Simulation summary

thortveitite-type Y2Si2O7 | HSE06 hybrid DFT | electron complexity factor (HSE06): 1 | minimum eigenvalue of the electron effective mass tensor at the HSE06 level: 0.51 m₀ | HSE06 electron effective mass along the heaviest direction: 0.58 m₀ | minimum vertical separation between the two lowest conduction bands near the CBM (HSE06): 0.97 eV | assured electron complexity factor (HSE06): 1 | assured electron density-of-states effective mass (HSE06): 0.54 m₀
Ca3MgCdO5 (#156) | HSE06 hybrid DFT | electron complexity factor (HSE06): 1.1 | minimum eigenvalue of the electron effective mass tensor at the HSE06 level: 0.37 m₀ | HSE06 electron effective mass along the heaviest direction: 1.23 m₀ | minimum vertical separation between the two lowest conduction bands near the CBM (HSE06): 1.55 eV | assured electron complexity factor (HSE06): 1.1 | assured electron density-of-states effective mass (HSE06): 0.51 m₀
BaGa4O7 (#149) | HSE06 hybrid DFT | electron complexity factor (HSE06): 1 | minimum eigenvalue of the electron effective mass tensor at the HSE06 level: 0.32 m₀ | HSE06 electron effective mass along the heaviest direction: 0.34 m₀ | minimum vertical separation between the two lowest conduction bands near the CBM (HSE06): 2.31 eV | assured electron complexity factor (HSE06): 1 | assured electron density-of-states effective mass (HSE06): 0.32 m₀
Al4Ge3O12 (#15) | HSE06 hybrid DFT | electron complexity factor (HSE06): 1 | minimum eigenvalue of the electron effective mass tensor at the HSE06 level: 0.39 m₀ | HSE06 electron effective mass along the heaviest direction: 0.48 m₀ | minimum vertical separation between the two lowest conduction bands near the CBM (HSE06): 1.44 eV | assured electron complexity factor (HSE06): 1 | assured electron density-of-states effective mass (HSE06): 0.41 m₀
calcite-type GaBO3 (R-3c) | HSE06 hybrid DFT | electron complexity factor (HSE06): 1.2 | minimum eigenvalue of the electron effective mass tensor at the HSE06 level: 0.45 m₀ | HSE06 electron effective mass along the heaviest direction: 1.57 m₀ | minimum vertical separation between the two lowest conduction bands near the CBM (HSE06): 2.19 eV | assured electron complexity factor (HSE06): 1.2 | assured electron density-of-states effective mass (HSE06): 0.67 m₀
MgBe2N2 (#164) | HSE06 hybrid DFT | electron complexity factor (HSE06): 7 | minimum eigenvalue of the electron effective mass tensor at the HSE06 level: 0.46 m₀ | HSE06 electron effective mass along the heaviest direction: 1.29 m₀ | minimum vertical separation between the two lowest conduction bands near the CBM (HSE06): 2.1 eV | assured electron complexity factor (HSE06): 7 | assured electron density-of-states effective mass (HSE06): 2.13 m₀
MgSiN2 (#26) | HSE06 hybrid DFT | electron complexity factor (HSE06): 1 | minimum eigenvalue of the electron effective mass tensor at the HSE06 level: 0.30 m₀ | HSE06 electron effective mass along the heaviest direction: 0.51 m₀ | minimum vertical separation between the two lowest conduction bands near the CBM (HSE06): 1.79 eV | assured electron complexity factor (HSE06): 1 | assured electron density-of-states effective mass (HSE06): 0.39 m₀
BaAl4O7 (#31) | HSE06 hybrid DFT | electron complexity factor (HSE06): 1 | minimum eigenvalue of the electron effective mass tensor at the HSE06 level: 0.42 m₀ | HSE06 electron effective mass along the heaviest direction: 0.43 m₀ | minimum vertical separation between the two lowest conduction bands near the CBM (HSE06): 1.09 eV | assured electron complexity factor (HSE06): 1 | assured electron density-of-states effective mass (HSE06): 0.41 m₀
ZnSO4 (#62) | HSE06 hybrid DFT | electron complexity factor (HSE06): 1 | minimum eigenvalue of the electron effective mass tensor at the HSE06 level: 0.45 m₀ | HSE06 electron effective mass along the heaviest direction: 0.52 m₀ | minimum vertical separation between the two lowest conduction bands near the CBM (HSE06): 1.91 eV | assured electron complexity factor (HSE06): 1 | assured electron density-of-states effective mass (HSE06): 0.47 m₀
BaSr3Ti4O12 (#107) | HSE06 hybrid DFT | electron complexity factor (HSE06): 2.1 | minimum eigenvalue of the electron effective mass tensor at the HSE06 level: 0.44 m₀ | HSE06 electron effective mass along the heaviest direction: 7.35 m₀ | minimum vertical separation between the two lowest conduction bands near the CBM (HSE06): 0.23 eV | assured electron complexity factor (HSE06): 2.1 | assured electron density-of-states effective mass (HSE06): 1.06 m₀
YAuO2 (#194) | HSE06 hybrid DFT | electron complexity factor (HSE06): 3.8 | minimum eigenvalue of the electron effective mass tensor at the HSE06 level: 0.34 m₀ | HSE06 electron effective mass along the heaviest direction: 0.91 m₀ | minimum vertical separation between the two lowest conduction bands near the CBM (HSE06): 0.34 eV | assured electron complexity factor (HSE06): 3.8 | assured electron density-of-states effective mass (HSE06): 1.05 m₀
SrBe3O4 (#190) | HSE06 hybrid DFT | electron complexity factor (HSE06): 1 | minimum eigenvalue of the electron effective mass tensor at the HSE06 level: 0.47 m₀ | HSE06 electron effective mass along the heaviest direction: 0.57 m₀ | minimum vertical separation between the two lowest conduction bands near the CBM (HSE06): 0.65 eV | assured electron complexity factor (HSE06): 1 | assured electron density-of-states effective mass (HSE06): 0.49 m₀
CaC2-II (C2/c) | HSE06 hybrid DFT | electron complexity factor (HSE06): 1.3 | minimum eigenvalue of the electron effective mass tensor at the HSE06 level: 0.35 m₀ | HSE06 electron effective mass along the heaviest direction: 1.52 m₀ | assured electron complexity factor (HSE06): 1.3 | assured electron density-of-states effective mass (HSE06): 0.56 m₀ | smallest vertical energy difference, up to 5 eV, between the electron band and the next band near the conduction band edge in HSE06: 3.21 eV
Nd2ThO4Te (#123) | HSE06 hybrid DFT (remark: without spin-orbit coupling) | electron complexity factor (HSE06): 2.5 | minimum eigenvalue of the electron effective mass tensor at the HSE06 level: 2.59 m₀ | HSE06 electron effective mass along the heaviest direction: 9.63 m₀ | minimum vertical separation between the two lowest conduction bands near the CBM (HSE06): 1.07 eV | assured electron complexity factor (HSE06): 2.5 | assured electron density-of-states effective mass (HSE06): 5.67 m₀
Mg2GaPN4 (Pmn21) | HSE06 hybrid DFT | electron complexity factor (HSE06): 1 | minimum eigenvalue of the electron effective mass tensor at the HSE06 level: 0.24 m₀ | HSE06 electron effective mass along the heaviest direction: 0.45 m₀ | minimum vertical separation between the two lowest conduction bands near the CBM (HSE06): 1.41 eV | assured electron complexity factor (HSE06): 1 | assured electron density-of-states effective mass (HSE06): 0.34 m₀
rh-In2O3 | HSE06 hybrid DFT | electron complexity factor (HSE06): 1 | minimum eigenvalue of the electron effective mass tensor at the HSE06 level: 0.21 m₀ | HSE06 electron effective mass along the heaviest direction: 0.22 m₀ | assured electron complexity factor (HSE06): 1 | assured electron density-of-states effective mass (HSE06): 0.21 m₀ | smallest vertical energy difference, up to 5 eV, between the electron band and the next band near the conduction band edge in HSE06: 4.38 eV
YAgO2 (#166) | HSE06 hybrid DFT | electron complexity factor (HSE06): 1.1 | minimum eigenvalue of the electron effective mass tensor at the HSE06 level: 0.38 m₀ | HSE06 electron effective mass along the heaviest direction: 0.96 m₀ | assured electron complexity factor (HSE06): 1.1 | assured electron density-of-states effective mass (HSE06): 0.68 m₀ | smallest vertical energy difference, up to 5 eV, between the electron band and the next band near the conduction band edge in HSE06: 3.25 eV
InAlO3 (#33) | HSE06 hybrid DFT | electron complexity factor (HSE06): 1 | minimum eigenvalue of the electron effective mass tensor at the HSE06 level: 0.31 m₀ | HSE06 electron effective mass along the heaviest direction: 0.32 m₀ | minimum vertical separation between the two lowest conduction bands near the CBM (HSE06): 2.05 eV | assured electron complexity factor (HSE06): 1 | assured electron density-of-states effective mass (HSE06): 0.31 m₀
BaMg3Ga2Ge2O10Cl2 (#2) | HSE06 hybrid DFT | electron complexity factor (HSE06): 1 | minimum eigenvalue of the electron effective mass tensor at the HSE06 level: 0.39 m₀ | HSE06 electron effective mass along the heaviest direction: 0.57 m₀ | minimum vertical separation between the two lowest conduction bands near the CBM (HSE06): 2.13 eV | assured electron complexity factor (HSE06): 1 | assured electron density-of-states effective mass (HSE06): 0.44 m₀